The (11-20) face of HfAuN (R-3m, no. 166) (10.5 Å thick film) was studied in HSE06 hybrid DFT (remark: doubtful: it includes the strain energy of another functional's geometry), where its surface formation energy equals 1.41 J/m^2. The (001) face of Sc6Ru5Co (Immm, no. 71) (6.7 Å thick film) was studied in r2SCAN meta-GGA, where its surface formation energy equals 2.15 J/m^2. Within DFT (PBEsol), La3GaSi (P21/m) is found to have a unit-cell parameter a of 6.864 angstrom, a b lattice parameter of 4.869 angstrom, a c of 7.801 angstrom, a crystallographic density Dx of 6.555 g/cm3, a mean nearest-neighbour distance of 2.895 angstrom and a cell angle beta (conventional cell) of 90.36 degrees. A neutral Pt vacancy (site 1 of 4) in V2Pt9Zn (P4/mmm) (48-atom cell) was studied in r2SCAN+D3(BJ)-ATM, where its electronic density of states near the Fermi level (within about 0.4 eV) equals 0.772 states/eV per atom, its near-EF spin polarization equals 37.65 %, its total spin magnetic moment of the cell equals 7.292 μB and its highest spin moment of any atom equals 1.347 μB.